Within r2SCAN, orthorhombic yttrium oxyfluoride (YOF) (#61) is found to have an upper limit of the phonon spectrum of 595 cm⁻¹, a maximum longitudinal phonon frequency at the Gamma point of 595 cm⁻¹, a first moment of the normalized phonon density of states of 301 cm⁻¹, a Debye temp. (from avg. phonon frequency) of 577 K, a largest gap in the vibrational density of states (VDOS) of 0 cm⁻¹ and a zero-point energy of 55.9 meV/atom. Within r2SCAN, monoclinic Sr6InRu2O12 (#12) (remark: has imaginary modes; may be too low, without LO-TO splitting) is found to have an upper limit of the phonon spectrum of 792 cm⁻¹. Within r2SCAN+rVV10, orthorhombic Ca5As4 (#64) is found to have an upper limit of the phonon spectrum of 251 cm⁻¹, a first moment of the normalized phonon density of states of 155 cm⁻¹, a Debye temp. (from avg. phonon frequency) of 297 K, a largest gap in the vibrational density of states (VDOS) of 0 cm⁻¹, a zero-point energy of 28.8 meV/atom and a gravimetric heat capacity at constant volume (298 K) of 0.427 J g⁻¹ K⁻¹. trigonal terbium oxysulfide (Tb2O2S) (#164) was studied in r2SCAN, where its upper limit of the phonon spectrum equals 558 cm⁻¹, its maximum longitudinal phonon frequency at the Gamma point equals 557 cm⁻¹, its first moment of the normalized phonon density of states equals 273 cm⁻¹, its Debye temp. (from avg. phonon frequency) equals 523 K, its largest gap in the vibrational density of states (VDOS) equals 0 cm⁻¹ and its zero-point energy equals 50.7 meV/atom. rhombohedral Ba2ZnSbO6 (#166) was studied in r2SCAN (remark: may be too low, without LO-TO splitting), where its upper limit of the phonon spectrum equals 734 cm⁻¹. Within r2SCAN, SnTa2O6 (C2/c) is found to have an upper limit of the phonon spectrum of 930 cm⁻¹, a maximum longitudinal phonon frequency at the Gamma point of 922 cm⁻¹, a first moment of the normalized phonon density of states of 346 cm⁻¹, a Debye temp. (from avg. phonon frequency) of 665 K, a largest gap in the vibrational density of states (VDOS) of 9 cm⁻¹ and a zero-point energy of 64.4 meV/atom. tetragonal Cs3CoBr5 (#140) was studied in r2SCAN+U+rVV10, where its upper limit of the phonon spectrum equals 256 cm⁻¹, its maximum longitudinal phonon frequency at the Gamma point equals 255 cm⁻¹, its first moment of the normalized phonon density of states equals 85 cm⁻¹, its Debye temp. (from avg. phonon frequency) equals 164 K, its largest gap in the vibrational density of states (VDOS) equals 76 cm⁻¹ and its zero-point energy equals 15.9 meV/atom. Within r2SCAN, monoclinic Ca3Ce2ZrN6 (#12) is found to have an upper limit of the phonon spectrum of 567 cm⁻¹, a maximum longitudinal phonon frequency at the Gamma point of 561 cm⁻¹, a first moment of the normalized phonon density of states of 283 cm⁻¹, a Debye temp. (from avg. phonon frequency) of 544 K, a largest gap in the vibrational density of states (VDOS) of 0 cm⁻¹ and a zero-point energy of 52.7 meV/atom. rhombohedral NiRhF6 (#148) was studied in r2SCAN+U, where its upper limit of the phonon spectrum equals 658 cm⁻¹, its maximum longitudinal phonon frequency at the Gamma point equals 658 cm⁻¹, its first moment of the normalized phonon density of states equals 309 cm⁻¹, its Debye temp. (from avg. phonon frequency) equals 592 K, its largest gap in the vibrational density of states (VDOS) equals 48 cm⁻¹ and its zero-point energy equals 57.4 meV/atom. orthorhombic LiBr·H2O (#63) was studied in r2SCAN, where its upper limit of the phonon spectrum equals 3577 cm⁻¹, its maximum longitudinal phonon frequency at the Gamma point equals 3577 cm⁻¹, its first moment of the normalized phonon density of states equals 808 cm⁻¹, its Debye temp. (from avg. phonon frequency) equals 1551 K, its largest gap in the vibrational density of states (VDOS) equals 1819 cm⁻¹ and its zero-point energy equals 150.3 meV/atom. Within r2SCAN+U, monoclinic Cs2Mn(SO4)2·6H2O (#14) is found to have an upper limit of the phonon spectrum of 3517 cm⁻¹, a maximum longitudinal phonon frequency at the Gamma point of 3517 cm⁻¹, a first moment of the normalized phonon density of states of 910 cm⁻¹, a Debye temp. (from avg. phonon frequency) of 1746 K, a largest gap in the vibrational density of states (VDOS) of 1655 cm⁻¹ and a zero-point energy of 169.2 meV/atom. Within r2SCAN, β-Ti2Se is found to have an upper limit of the phonon spectrum of 327 cm⁻¹, a first moment of the normalized phonon density of states of 210 cm⁻¹, a Debye temp. (from avg. phonon frequency) of 404 K, a largest gap in the vibrational density of states (VDOS) of 0 cm⁻¹, a zero-point energy of 39.1 meV/atom and a gravimetric heat capacity at constant volume (298 K) of 0.391 J g⁻¹ K⁻¹.